Relaxed structures from a DFT study of an N vacancy near the interface of Si3N4 on the polar faces of Al0.25Ga0.75N

They can include metastable forms and reference structures, such as a clean host or a free molecule. Learned potentials proposed many of the starting structures, and made any amorphous part.

A periodic cell (Al40Ga110H42N291Si100, net moment 1 μB), relaxed in HSE06:
583
Lattice="11.0371 11.4701 0 -11.9201 11.4701 0 -0.3003 -0.2072 23.7841" pbc="T T T"
H -4.183 10.31 0.018
H 7.309 10.313 0.023
N 0.04 6.631 0.532
N -1.721 12.671 0.471
N 9.755 12.67 0.477
N -0.404 18.102 0.534
N -2.305 4.409 0.677
N -2.746 15.88 0.677
N 0.751 3.522 0.834
N 2.125 8.9 0.848
N -0.914 9.68 0.827
N -7.176 11.074 0.768
N 4.307 11.074 0.77
N -4.929 13.449 0.799
N 6.55 13.448 0.806
N -8.09 14.183 0.83
N 3.39 14.185 0.831
N 0.309 14.994 0.835
N -5.831 16.497 0.764
N 5.647 16.496 0.765
N -1.36 21.15 0.835
N -3.174 7.371 0.919
N -6.237 8.04 0.916
N 5.245 8.041 0.918
N -3.615 18.842 0.922
N 1.677 20.369 0.853
N 3.1 5.806 0.965
N -4.008 10.418 1.005
N 7.473 10.419 1.012
N -10.287 11.883 0.962
N 1.196 11.886 0.959
N 2.655 17.277 0.967
Ga -3.177 13.967 1.241
Ga 8.302 13.967 1.245
Ga -1.338 7.857 1.333
Al -2.227 10.968 1.317
Al 9.252 10.968 1.331
Ga -1.781 19.327 1.34
Al 0.404 1.678 1.357
Ga -0.527 4.872 1.393
Ga -3.646 5.572 1.442
Ga 1.788 7.051 1.375
Al 0.84 10.189 1.425
Ga -5.383 11.741 1.419
Ga 6.098 11.741 1.427
Ga -8.559 12.361 1.434
Ga 2.923 12.363 1.435
Al -0.035 13.149 1.355
Ga -6.234 14.66 1.394
Ga 5.245 14.66 1.398
Ga -0.968 16.343 1.396
Ga -4.087 17.043 1.443
Ga 1.341 18.519 1.382
Al 0.393 21.657 1.433
Ga 2.579 4.094 1.456
Al 4.764 6.269 1.456
Ga -4.492 8.629 1.545
Ga -7.581 9.328 1.497
Ga 3.903 9.329 1.5
Ga 2.137 15.564 1.459
Al 4.319 17.737 1.456
Ga 6.988 8.63 1.55
N -2.251 10.934 3.234
N 9.226 10.931 3.25
N -3.128 13.982 3.249
N 0.355 1.754 3.274
N -0.516 4.845 3.306
N -1.377 7.839 3.293
N 0.862 10.074 3.332
N -0.083 13.226 3.272
N 8.35 13.983 3.254
N -0.957 16.318 3.31
N -1.822 19.308 3.3
N 0.412 21.541 3.341
N 2.572 4.052 3.403
N -3.655 5.545 3.366
N 4.826 6.329 3.377
N 1.732 7.112 3.372
N -7.586 9.318 3.422
N 3.9 9.318 3.426
N -5.396 11.67 3.367
N 6.088 11.669 3.377
N -8.43 12.42 3.381
N 3.054 12.423 3.383
N -6.262 14.788 3.353
N 5.219 14.789 3.358
N 2.132 15.522 3.407
N -4.096 17.014 3.367
N 4.381 17.796 3.377
N 1.283 18.58 3.379
N -4.532 8.61 3.452
N 6.949 8.61 3.457
Al 3.04 5.827 3.918
Ga -0.931 9.645 3.93
Ga -10.237 11.913 3.918
Ga 1.246 11.916 3.916
Ga -1.822 12.709 3.938
Ga 9.655 12.709 3.946
Ga -4.924 13.479 3.921
Ga 6.556 13.48 3.929
Ga -2.718 15.753 3.949
Al 2.595 17.298 3.924
Ga 0.801 3.519 3.964
Ga -2.277 4.285 3.95
Ga -0.034 6.606 3.992
Ga -3.149 7.339 3.977
Al -6.266 8.076 4.015
Al 5.22 8.076 4.024
Al 2.141 8.852 4
Ga -4.026 10.432 3.967
Ga 7.452 10.426 3.985
Ga -7.136 11.14 4.033
Ga 4.345 11.141 4.039
Ga -8.021 14.221 3.984
Ga 3.461 14.223 3.99
Ga 0.359 14.99 3.966
Al -5.835 16.521 3.972
Al 5.645 16.523 3.976
Ga -0.483 18.079 4.008
Ga -3.592 18.807 3.985
Al 1.693 20.32 4.004
Ga -1.379 21.107 3.951
N 2.997 5.839 5.846
N -1.384 1.222 5.898
N 0.772 3.54 5.919
N -2.229 4.297 5.9
N -0.032 6.555 5.941
N -3.144 7.356 5.913
N -6.289 8.125 5.894
N 5.202 8.125 5.907
N -9.319 8.847 5.905
N 2.169 8.848 5.901
N -0.941 9.646 5.881
N -4.055 10.45 5.918
N 7.421 10.438 5.941
N -10.233 11.922 5.893
N 1.254 11.928 5.89
N -1.822 12.691 5.89
N -4.934 13.42 5.893
N 6.546 13.422 5.902
N -8.032 14.213 5.925
N 3.452 14.218 5.931
N 0.331 15.013 5.921
N -2.667 15.761 5.898
N -5.82 16.504 5.855
N 5.662 16.51 5.861
N 2.549 17.313 5.853
N -3.592 18.816 5.919
N -1.395 21.099 5.909
N -7.112 11.123 5.983
N 4.369 11.125 5.99
N -0.489 18.033 5.962
Ga -2.718 2.495 6.514
Ga 2.567 4.047 6.519
Al -0.498 4.799 6.523
Ga -3.608 5.555 6.498
Ga 4.772 6.314 6.514
Al 1.722 7.09 6.49
Ga -1.366 7.87 6.532
Ga -4.504 8.64 6.503
Ga 6.988 8.622 6.54
Al -7.587 9.36 6.524
Al 3.9 9.359 6.53
Ga 0.834 10.143 6.547
Ga -2.267 10.911 6.54
Al -5.374 11.676 6.527
Al 6.107 11.676 6.536
Ga -3.161 13.959 6.505
Ga -6.256 14.717 6.523
Ga 5.226 14.724 6.534
Ga 2.126 15.519 6.523
Al -0.94 16.269 6.527
Ga -4.052 17.016 6.494
Ga 4.327 17.787 6.516
Al 1.269 18.562 6.5
Ga 0.383 1.734 6.558
Ga -10.654 10.138 6.556
Ga 9.21 10.912 6.554
Ga -8.472 12.427 6.56
Ga 3.012 12.431 6.565
Ga -0.056 13.204 6.554
Ga -1.842 19.329 6.586
N -0.489 4.789 8.418
N -3.656 5.552 8.433
N 1.727 7.093 8.38
N -4.535 8.621 8.447
N -7.561 9.323 8.414
N 3.933 9.321 8.421
N -5.384 11.676 8.431
N 6.099 11.68 8.439
N -3.164 13.952 8.446
N -0.929 16.261 8.422
N -4.108 16.979 8.419
N 1.266 18.566 8.392
N 0.416 1.7 8.528
N -2.723 2.503 8.455
N 2.609 4.004 8.48
N -6.66 6.312 8.476
N 4.824 6.308 8.473
N -1.373 7.907 8.473
N 6.965 8.599 8.499
N -10.645 10.182 8.528
N 0.85 10.187 8.52
N -2.265 10.906 8.491
N 9.214 10.917 8.503
N -8.501 12.461 8.52
N 2.984 12.468 8.527
N -0.023 13.168 8.525
N -6.3 14.731 8.477
N 5.189 14.751 8.492
N 2.168 15.477 8.483
N -1.884 19.358 8.552
Ga -2.282 4.311 9.029
Ga -0.038 6.601 9.024
Ga -3.166 7.357 9.015
Al -6.258 8.086 9.028
Al 5.23 8.077 9.042
Ga -2.721 15.758 9.008
Al -5.833 16.476 9.037
Ga -0.502 18.078 9.045
Ga -1.391 1.24 9.112
Ga 0.842 3.516 9.129
Al -5.377 5.032 9.052
Ga 3.02 5.811 9.089
Ga -9.329 8.858 9.115
Ga 2.16 8.853 9.109
Ga -4.051 10.402 9.081
Ga 7.435 10.406 9.089
Ga -7.169 11.128 9.061
Ga 4.315 11.13 9.066
Ga -1.83 12.696 9.103
Ga -4.944 13.458 9.083
Ga 6.539 13.466 9.093
Al -8.03 14.217 9.098
Al 3.455 14.227 9.103
Ga 0.4 14.985 9.129
Ga 2.569 17.286 9.091
Ga -0.916 9.689 9.188
Al -10.205 11.92 9.168
Al 1.278 11.922 9.166
Ga -3.667 18.748 9.201
Ga -1.373 21.163 9.214
N -5.357 5.003 10.946
N -0.015 6.646 10.947
N -3.134 7.381 10.923
N -6.266 8.082 10.916
N 5.263 8.079 10.928
N -2.724 15.784 10.931
N -5.837 16.425 10.926
N -2.285 4.322 10.952
N 2.968 5.847 11.036
N -4.042 10.406 11.045
N 7.447 10.424 11.047
N -7.208 11.045 11.002
N 4.271 11.046 11.005
N -1.851 12.765 11.045
N -8.025 14.229 10.997
N 3.457 14.239 11.003
N 2.506 17.321 11.039
N -0.504 18.156 10.967
N -1.408 1.319 11.052
N 0.821 3.507 11.126
N -9.296 8.816 11.082
N 2.197 8.806 11.077
N -10.214 11.945 11.09
N 1.247 11.926 11.089
N -4.883 13.441 11.054
N 6.596 13.453 11.064
N 0.37 14.98 11.123
N -0.914 9.754 11.207
N -1.31 21.315 11.232
Ga -0.511 4.871 11.524
Ga 4.792 6.264 11.549
Ga 7.098 8.571 11.532
Ga -0.96 16.359 11.512
Ga -4.093 17.114 11.452
Al 0.359 1.719 11.644
Al -2.694 2.59 11.577
Ga -3.622 5.623 11.582
Ga -6.706 6.273 11.558
Ga -1.379 7.901 11.601
Ga -4.494 8.593 11.563
Al -7.546 9.264 11.6
Al 3.954 9.259 11.598
Ga -5.449 11.63 11.589
Ga 6.026 11.636 11.593
Al -0.09 13.186 11.641
Al -3.138 14.048 11.56
Ga -6.261 14.676 11.629
Ga 5.224 14.701 11.628
Ga -1.844 19.498 11.634
Al 1.673 7.075 11.673
Ga -2.343 11.026 11.749
Ga -8.433 12.442 11.701
Ga 3.036 12.437 11.703
Al 1.211 18.559 11.678
Ga 2.606 4.061 11.777
Ga 9.141 11.056 11.764
Ga 2.155 15.534 11.782
Ga 0.953 10.118 11.862
Ga -10.5 10.152 11.88
H 0.242 1.514 13.222
H -0.206 12.988 13.219
H -8.18 12.596 13.288
H 3.274 12.592 13.286
N -2.537 2.953 13.384
N 5.024 6.095 13.447
N 6.995 8.268 13.416
N -5.822 11.486 13.422
N 5.659 11.5 13.426
N -2.979 14.423 13.362
N -1.111 16.681 13.437
N -3.803 17.276 13.377
N -0.682 5.204 13.452
N -3.402 5.771 13.496
N -6.472 6.104 13.455
N 1.389 7.162 13.544
N -1.49 7.815 13.494
N -4.501 8.277 13.451
N 4.061 8.685 13.546
N -1.905 19.316 13.521
N -7.416 8.69 13.555
N 0.959 18.634 13.551
N 2.952 4.282 13.656
N -6.351 14.603 13.728
N 5.128 14.612 13.733
N 2.504 15.752 13.659
N -9.888 9.844 13.821
N 1.575 9.839 13.813
N -2.899 11.482 13.8
N 8.583 11.488 13.81
H -0.017 4.539 13.874
Si -2.325 4.571 13.929
H -7.205 9.624 13.941
H 4.272 9.616 13.939
H -5.378 14.851 13.937
H 6.098 14.868 13.945
H -0.452 16.013 13.862
Si -2.763 16.053 13.87
Si -3.085 7.413 14.006
Si -5.99 7.613 14.041
Si 5.493 7.609 14.019
Si -3.508 18.893 13.983
Si -0.217 6.844 14.112
Si -0.643 18.314 14.114
Si -7.367 16.119 14.211
Si 4.104 16.125 14.216
H 0.453 2.655 14.304
Si 2.382 8.352 14.308
H 0.004 14.132 14.296
Si 1.95 19.824 14.316
H -2.158 10.994 14.354
H 9.322 10.995 14.361
Si -6.318 12.818 14.445
Si -4.52 11.198 14.487
Si 6.96 11.206 14.489
Si 5.168 12.829 14.453
Si -3.083 13.206 14.551
Si 8.402 13.207 14.57
N 0.558 3.396 15.006
N 0.107 14.871 15
Si 2.177 3.911 15.122
Si -10.575 10.61 15.113
Si 0.897 10.614 15.107
N -4.659 12.866 15.139
Si 1.728 15.38 15.124
N 6.822 12.869 15.153
N -10.391 12.282 15.381
N 1.084 12.286 15.378
N -0.806 10.666 15.527
N -2.728 15.82 15.545
N -1.243 22.129 15.529
N -2.27 4.322 15.596
N 5.688 7.665 15.732
N -3.016 7.86 15.713
N -8.549 14.219 15.705
N 2.925 14.221 15.708
N -3.464 19.311 15.701
N -1.374 1.846 15.767
N -5.791 7.659 15.753
N -4.889 10.187 15.788
N 6.593 10.184 15.781
N -7.26 11.948 15.768
N 4.22 11.952 15.767
N -1.828 13.325 15.755
N -0.388 6.793 15.864
N -7.217 16.31 15.943
N 4.254 16.313 15.947
N -0.828 18.26 15.864
Si -0.857 3.466 16.024
N -8.669 8.051 16.007
N 2.806 8.054 15.998
Si -1.322 14.951 16
Si -0.094 0.815 16.136
Si -0.543 12.295 16.13
Si -8.893 12.659 16.143
Si 2.582 12.659 16.142
H -2.434 5.111 16.205
H -2.894 16.605 16.159
N 1.946 5.26 16.251
Si -4.445 8.596 16.289
Si 7.034 8.591 16.283
N 1.498 16.725 16.257
Si -1.674 7.588 16.746
Si -7.105 7.936 16.747
Si 4.373 7.938 16.733
N -10.196 10.026 16.75
N 1.281 10.03 16.744
Si -2.118 19.053 16.74
Si -6.209 10.873 16.776
Si 5.27 10.873 16.77
Si -7.386 14.821 16.839
Si 4.088 14.823 16.842
H -5.51 13.529 16.922
H 5.969 13.534 16.924
Si 0.49 5.757 17.004
Si 0.042 17.223 17.005
Si 3.44 5.401 17.051
Si -0.37 10.211 17.145
Si 2.992 16.872 17.056
Si -0.809 21.674 17.148
Si -8.969 9.166 17.445
Si 2.508 9.168 17.439
N -7.237 9.583 17.377
N 4.242 9.582 17.367
N -0.41 4.221 17.467
N -0.878 15.693 17.451
N -6.233 13.836 17.578
N 5.244 13.838 17.578
H -4.668 6.057 17.696
H -5.115 17.529 17.693
N -1.18 8.923 17.784
N -9.328 12.836 17.788
N 2.15 12.834 17.788
N -1.628 20.389 17.781
N -0.146 0.319 17.858
N -2.077 6.438 17.941
N 4.057 6.712 17.942
N -0.593 11.797 17.854
N -2.524 17.909 17.939
N -4.4 8.776 18.004
N 7.078 8.774 17.998
N -5.078 11.599 18.031
N 6.399 11.598 18.027
N 3.608 18.18 17.952
N 3.497 4.015 18.058
N 3.052 15.484 18.062
H -9.887 12.1 18.19
H 1.591 12.097 18.19
N 0.602 6.754 18.437
N 0.157 18.22 18.438
H -3.182 13.616 18.524
H 8.302 13.621 18.527
Si -3.548 6 18.649
Si -3.994 17.471 18.646
Si -4.113 10.368 18.729
Si 7.364 10.367 18.725
Si -9.246 14.21 18.796
Si 2.232 14.207 18.797
Si -1.416 3.898 18.904
Si -1.867 15.366 18.898
N -1.827 2.216 18.976
Si -6.018 12.758 19.009
Si 5.46 12.758 19.007
N -2.277 13.685 18.978
N -3.123 4.437 19.199
Si -0.911 6.52 19.226
N -9.371 8.848 19.182
N 2.11 8.852 19.178
N -3.571 15.907 19.194
Si -1.357 17.988 19.224
Si -1.115 0.69 19.274
N 8.974 10.678 19.348
Si -1.559 12.163 19.273
N -2.504 10.679 19.351
Si -1.372 9.304 19.483
Si -1.816 20.772 19.481
Si -4.979 8.131 19.567
Si 6.499 8.131 19.563
Si 4.271 6.287 19.665
Si 3.828 17.756 19.671
N 1.301 3.038 19.824
Si 1.602 7.273 19.783
N -6.941 11.413 19.809
N 4.538 11.413 19.808
N 0.858 14.506 19.823
Si 1.157 18.74 19.785
N -0.546 4.986 19.931
N -0.992 16.451 19.924
N -8.107 13.772 19.98
N 3.372 13.771 19.981
N -6.5 16.384 20.027
N 4.979 16.383 20.029
N 2.562 5.869 20.12
N -3.982 6.868 20.099
N -6.586 7.932 20.119
N 4.892 7.933 20.114
N 2.117 17.337 20.124
N -4.425 18.338 20.096
N -1.583 7.782 20.168
N -4.84 9.76 20.168
N 6.638 9.759 20.165
N -5.525 13.963 20.223
N 5.955 13.962 20.222
N -2.027 19.25 20.166
Si -4.375 4.062 20.293
Si -4.819 15.534 20.292
N -0.026 9.896 20.431
Si -9.762 10.068 20.419
Si 1.719 10.069 20.418
N -9.783 11.794 20.357
N 1.697 11.795 20.357
N -0.47 21.365 20.43
Si 1.126 4.665 20.466
Si 0.679 16.133 20.465
Si -6.696 9.747 20.649
Si 4.782 9.747 20.648
Si -7.028 14.845 20.612
Si 4.452 14.844 20.612
Si -8.15 12.208 20.652
Si 3.33 12.208 20.654
Si 1.127 1.605 20.903
H -0.383 10.707 20.949
Si 0.686 13.075 20.904
H -0.828 22.176 20.947
N -0.491 0.939 20.997
N -0.932 12.411 20.995
Si -2.788 7.379 21.318
H 0.148 8.225 21.346
Si -3.232 18.848 21.317
H -0.298 19.694 21.346
N 0.695 7.366 21.397
N 0.25 18.836 21.398
N -8.339 9.893 21.514
N 3.14 9.894 21.514
Si -4.218 10.095 21.766
Si 7.26 10.094 21.765
N -4.133 4.327 22.033
N -3.547 11.749 22.019
N 7.932 11.747 22.02
N -4.575 15.798 22.032
N 0.773 4.83 22.181
N -1.935 6.032 22.211
N -3.281 8.745 22.175
N 8.196 8.744 22.174
N 0.327 16.301 22.179
N -2.378 17.502 22.211
N -5.949 10.153 22.252
N 5.53 10.152 22.25
H -4.352 12.298 22.336
H 7.127 12.296 22.336
N -7.855 12.413 22.33
N 3.624 12.412 22.332
N -7.414 15.117 22.268
N 4.066 15.115 22.269
Si -1.668 1.255 22.377
N 1.666 2.299 22.393
N -1.372 3.035 22.383
H -6.016 6.141 22.396
H 5.463 6.142 22.395
Si -2.109 12.726 22.375
N 1.224 13.77 22.393
N -1.814 14.506 22.383
Si -0.169 6.241 22.491
Si -0.613 17.712 22.493
Si -2.523 4.407 22.688
Si -2.965 15.877 22.688
Si -7.429 10.829 22.802
Si 4.052 10.829 22.803
Si -6.159 16.222 22.793
Si 5.32 16.221 22.794
Si 0.367 3.35 22.895
Si -8.5 13.884 22.893
Si 2.978 13.884 22.895
Si -0.076 14.821 22.895
H 1.895 8.682 23.613
H -1.26 9.456 23.589
H 1.441 20.15 23.617
H -1.708 20.927 23.598
H -3.528 7.327 23.694
H -6.508 7.883 23.681
H 4.976 7.886 23.683
H -3.967 18.799 23.697
